Calculated properties

Compound & Space group & System & Functional & Remark & Work function Φ [eV] \\
\hline
Hf2TaSi2 (100) surface & P4/mbm, #127 & thickness t = 13.6 Å & rMS-RPBEl & - & 3.79 \\
USi3 & Pm-3m & (311) surface, 12.0 Å film & GGA-PBEsol & - & 3.97 \\
TeSe2 & - & Se-site Cl (Cl_{Se}) in a sheet, 1 of 24 replaced & SCAN+rVV10 & doubtful & 4.78 \\
Pd4Ni2Ge2Si (010) surface & Amm2, #38 & thickness t = 5.4 Å & r²SCAN & - & 4.65 \\
CaY8 (110) surface & I4/mmm, #139 & thickness t = 7.5 Å & LDA & - & 2.21 \\
TaNbNi & Fddd & (010) surface, 8.4 Å film & MVS & - & 4.25 \\
Y6Al2C (111) surface & Fm-3m, #225 & thickness t = 11.1 Å & HISS & - & 3.71 \\
Hf2IrPd & Cmcm & (001) surface, 8.6 Å film & r²SCAN+SOC & - & 4.15 \\
Pt2GeSn & Pmmn & (100) surface, 11.9 Å film & v2-sregTM & - & 4.68 \\
La3Pd2NiSn3 (10-10) surface & P-62m, #189 & thickness t = 13.1 Å & r²SCAN & - & 2.66 \\
HfIrSn & - & (110) slab, around 9 angstroms thick, outermost iridium swapped out for ruthenium & HSE & doubtful: this k-mesh is coarse for a metal & 3.85 \\
Co2AgAl3 (110) surface & P4/mmm, #123 & thickness t = 8.0 Å & HSE & - & 4.66 \\
Ti2CoNiSi2 & Pmc21 & (010) surface, 13.8 Å film & GGA-PBEsol & - & 3.79 \\
ZrAg2In (110) surface & Fm-3m, #225 & thickness t = 7.1 Å & GGA-PBEsol & - & 4.44 \\
triclinic CuWO4 (110) surface & - & thickness t = 3.4 Å & LDA & not the ground state; doubtful & 6.87 \\
PdNiSn (001) surface & P21/m, #11 & thickness t = 12.4 Å & GGA-PBEsol & - & 4.47 \\
Nb6Mn5Ru (001) surface & Immm, #71 & thickness t = 6.5 Å & GGA-PBEsol & - & 4.47 \\
Ca2Mg3Ag (10-10) surface & P63/mmc, #194 & thickness t = 10.5 Å & HSE & - & 3.06 \\
Mg2Sc2Pt3 & R-3m & (11-20) surface, 9.1 Å film & HISS & - & 3.80 \\
NiAu3 (110) surface & P4/mmm, #123 & thickness t = 8.2 Å & HSE03 & - & 5.08 \\
CsCl-type VRu (110) surface & - & thickness t = 6.3 Å & GGA-PBEsol & - & 4.76 \\
Ni2SnSb & - & (010) slab, approximately 10 Å thick, indexed in the unit cell of the ordered structure & HISS & - & 4.67 \\
CoTeMoO6 & - & neutral vacant Co site (Va_{Co}) in a sheet, supercell of 36 atoms & GGA-PBEsol & not the ground state; doubtful & 7.05 \\
Pt2PdTe6 (10-10) surface & P-31m, #162 & thickness t = 12.1 Å & GGA-PBEsol & - & 4.88 \\